Computed values

formula & symmetry & system & measured & functional & result \\
\hline
BaO$_2$SV & No. 25 & spins alternating (001) planes & - & DFT-PBEsol & density 4.945 g cm⁻³; mean nearest-neighbor separation 2.122 Å \\
ReMoS4 & P-6m2 & - & - & PBE+D3(BJ) & density 6.676 g cm⁻³; mean nearest-neighbor separation 2.398 Å; lattice parameter a 3.142 Å; c-axis lattice parameter 11.94 Å; mean distance d$_{avg}$ of the 6 nearest atoms from the Re site 2.397 Å \\
face-centered cubic platinum & - & - & density = 21.37 g/cm³ (298 K), a = 3.92 Å (cubic) & DFT-r2SCAN & density 21.12 g cm⁻³; mean nearest-neighbor separation 2.789 Å; lattice parameter a 3.944 Å; mean distance d$_{avg}$ of the 12 nearest atoms from the Pt site 2.789 Å \\
MnSnS3 & R3 & - & - & DFT-PBE & density 4.246 g cm⁻³; mean nearest-neighbor separation 2.424 Å; lattice parameter a 6.425 Å; c-axis lattice parameter 17.71 Å; mean distance d$_{avg}$ of the 4 nearest atoms from the S site 2.555 Å \\